{"compound": "orthorhombic AuCuSn2", "space_group": "Pmma, #51", "system": "+3% uniaxial strain along [010]", "method": "PBE", "longest distance from Au to its first shell of neighbours [Å]": 2.948, "mean transverse strain [%]": -1.189}
{"compound": "monoclinic NbVO5", "space_group": "Cm, #8", "method": "PBE", "volume [Å³/atom]": 13.7}
{"compound": "tetragonal AgLi3H8N4", "space_group": "I-4, #82", "system": "on the lattice of NaLi3H8N4", "method": "HSE06@PBE", "calculated smallest direct gap [eV]": 3.379}
{"compound": "trigonal Ga3P2As", "space_group": "P3m1, #156", "method": "PET-OMat-S (machine-learned potential)", "energy of formation [eV/atom]": -0.38}
{"compound": "orthorhombic HfV4N5", "space_group": "Immm, #71", "system": "on the lattice of HfTi4N5", "method": "PBEsol", "density of states within about 0.2 eV of the Fermi level [states/eV per atom]": 0.729}
{"compound": "tetragonal Nb2CN", "space_group": "P4/mmm, #123", "system": "+4.5% shear strain between [001] and [110]", "method": "r²SCAN", "remark": "doubtful: the differences between the cells may be largely numerical noise or rounding", "density of states within about 0.2 eV of the Fermi level [states/eV per atom]": 0.434}
{"compound": "wurtzite gallium antimonide", "space_group": "P63mc, #186", "method": "PBE", "remark": "doubtful: it includes the strain energy of another functional's geometry", "energy relative to the R-3m structure [meV/atom]": -316.9}
{"compound": "SiC", "space_group": "C2", "expt.": "SiC (6H, P63mc): band gap 3.02 eV (298 K)", "method": "PBEsol", "calculated band gap [eV]": 0.00}